crystal  symmetry  method  result
Sr$_{6}$Nb$_{2}$O$_{11}$  #1  DFT-r2SCAN  Nb 4d electron count per atom (filled states) 2.6; occupied Nb 4d band centre relative to the VBM -3.15 eV; O 2p electron count per atom (filled states) 5.1; occupied O 2p band centre relative to the VBM -1.62 eV
Ba6RhAu2O  P21/c  DFT-r2SCAN  O 2p electron count per atom (filled states) 5.3; occupied O 2p band center relative to the Fermi level -3.43 eV
Na$_{2}$S$_{3}$  #15  DFT-r2SCAN  S 3p electron count per atom (filled states) 4.6; occupied S 3p band centre relative to the VBM -3.38 eV
La$_{2}$NTe  #129  r2SCAN+rVV10  Te 5s electron count per atom (filled states) 1.6; occupied Te 5s band center relative to the Fermi level -12.22 eV; Te 5p electron count per atom (filled states) 4.5; occupied Te 5p band center relative to the Fermi level -3.97 eV
Ba$_{6}$AgAu$_{2}$N  #146  DFT-r2SCAN  N 2p electron count per atom (filled states) 4.8; occupied N 2p band center relative to the Fermi level -1.83 eV
ScTiSn  #129  DFT-r2SCAN  Sc 3d electron count per atom (filled states) 1.8; occupied Sc 3d band center relative to the Fermi level -1.63 eV; Ti 3d electron count per atom (filled states) 2.9; occupied Ti 3d band center relative to the Fermi level -1.43 eV; Sn 5s electron count per atom (filled states) 1.4; occupied Sn 5s band center relative to the Fermi level -7.93 eV
VMnPd14  P4/mmm  DFT-r2SCAN  V 3d electron count per atom (filled states) 3.6; occupied V 3d band center relative to the Fermi level -2.11 eV; Mn 3d electron count per atom (filled states) 5.4; occupied Mn 3d band center relative to the Fermi level -2.90 eV; Pd 4d electron count per atom (filled states) 9.3; occupied Pd 4d band center relative to the Fermi level -2.68 eV
Sc$_{3}$Ni$_{6}$Ga$_{2}$  #229  DFT-r2SCAN  Ga 4p electron count per atom (filled states) 2.7; occupied Ga 4p band center relative to the Fermi level -3.49 eV
C$_{10}$H$_{22}$Cl$_{6}$Ga$_{2}$Se$_{2}$  #2  r2SCAN+rVV10  Se 4p electron count per atom (filled states) 3.8; Cl 3p electron count per atom (filled states) 5.4; occupied Cl 3p band centre relative to the VBM -1.34 eV
Ba$_{2}$GaAsTe$_{5}$  #62  r2SCAN+rVV10  Te 5p electron count per atom (filled states) 4.7; occupied Te 5p band centre relative to the VBM -1.55 eV
Ba$_{5}$In$_{2}$Al$_{2}$IrO$_{13}$Cl  #194  DFT-r2SCAN  Al 3p electron count per atom (filled states) 0.8; occupied Al 3p band centre relative to the VBM -3.53 eV; Ir 5d electron count per atom (filled states) 6.3; occupied Ir 5d band centre relative to the VBM -4.27 eV; O 2p electron count per atom (filled states) 5.1; occupied O 2p band centre relative to the VBM -2.77 eV
Pd5Al2  Ibam  DFT-r2SCAN  Pd 4d electron count per atom (filled states) 9.4; occupied Pd 4d band center relative to the Fermi level -3.03 eV; Al 3p electron count per atom (filled states) 1.9; occupied Al 3p band center relative to the Fermi level -3.79 eV
C$_{6}$I$_{2}$F$_{4}$  #14  r2SCAN+rVV10  C 2p electron count per atom (filled states) 2.3; occupied C 2p band centre relative to the VBM -5.69 eV; I 5p electron count per atom (filled states) 4.8; occupied I 5p band centre relative to the VBM -1.80 eV; F 2p electron count per atom (filled states) 5.2; occupied F 2p band centre relative to the VBM -6.37 eV
C$_{14}$H$_{19}$N$_{3}$O$_{3}$  #2  r2SCAN+rVV10  N 2p electron count per atom (filled states) 3.5; occupied N 2p band centre relative to the VBM -4.15 eV
H<sub>8</sub>MnRb<sub>3</sub>  #186  DFT-r2SCAN  Rb 4p electron count per atom (filled states) 6.0; occupied Rb 4p band centre relative to the VBM -10.71 eV; Mn 3d electron count per atom (filled states) 5.7; occupied Mn 3d band centre relative to the VBM -2.31 eV; H 1s electron count per atom (filled states) 1.3; occupied H 1s band centre relative to the VBM -2.44 eV
Y2MgIr3Ga4  P-4m2  DFT-r2SCAN  Y 4d electron count per atom (filled states) 1.9; occupied Y 4d band center relative to the Fermi level -2.78 eV; Ir 5d electron count per atom (filled states) 8.2; occupied Ir 5d band center relative to the Fermi level -2.71 eV; Ga 4s electron count per atom (filled states) 1.2; occupied Ga 4s band center relative to the Fermi level -7.16 eV